Task: estimate the PW91 result for a neutral N interstitial in Cu [Fm-3m] (27-atom cell, from the pure elements) (remark: doubtful: it includes the strain energy of another functional's geometry).
Answer: formation energy E_f 2.25 eV

Task: estimate the PET-OMAD-S (machine-learned potential) result for neutral In_i in rhombohedral In3GaO6 [No. 146] (40-site supercell, all Δμ = 0 relative to the elemental phases).
Answer: formation energy E_f 5.09 eV

Q: What does PET-OMAD-S (machine-learned potential) give for neutral V_Se in a sheet of platinum(IV) selenide (Se-rich limit, 36-atom supercell)?
A: The formation energy E_f is 1.96 eV.

Q: What does PBE+rVV10L give for neutral Al_V in tetragonal ZrVAl6 [No. 123] (32-site supercell, all Δμ = 0 relative to the elemental phases) (remark: doubtful: it includes the strain energy of another functional's geometry)?
A: The formation energy E_f is 0.77 eV.